DFT results

| crystal | system | functional | remark | relaxation volume of the defect with charge -1, electron chemical potential at the VBM [Å³] | relaxation volume for q = -1, EF at the CBM [Å³] |
|---|---|---|---|---|---|
| β-Ga2O3 | defect pair of carbon substituting for oxygen and carbon substituting for oxygen, in its lowest form at each charge | HSE06 | not checked against measurements | 8.2 | 0.8 |